## Co<sub>4</sub>SiGe<sub>3</sub> (#146), +2% equibiaxial strain in (0001)
DFT (PBE) results
calculated band gap: 0.00 eV